{"formula": "SrMgZr2N4", "sg": "R-3m", "xc": "HSE06", "theoretical band gap [eV]": 1.5}
{"formula": "Ni₄CuO₅", "sg": "C2/m, No. 12", "case": "(10-2) surface", "xc": "r2SCAN+U", "surface energy [J/m²]": 1.0}
{"formula": "HgZnF4", "sg": "Cmc21", "xc": "r2SCAN", "volume [Å³ per atom]": 13}
{"formula": "Rh₂S₃", "sg": "R-3, No. 148", "case": "(10-14) surface", "xc": "r2SCAN", "surface energy [J/m²]": 0.9}
{"formula": "TiZrO₄", "sg": "P2/c, No. 13", "xc": "r2SCAN", "formation energy [eV per atom]": -3.5, "lab value": "TiZrO4 (Pbcn): formation enthalpy -2024.1 kJ/mol (298 K)"}
{"formula": "Sr2LaGaS5", "sg": "Pna21", "xc": "r2SCAN", "volume [Å³ per atom]": 25}
{"formula": "Bi₃SbTe₆", "sg": "Pm, No. 6", "xc": "r2SCAN+rVV10", "volume [Å³ per atom]": 35}
{"formula": "Cd3TeO5", "sg": "P21", "xc": "r2SCAN+rVV10", "volume [Å³ per atom]": 14}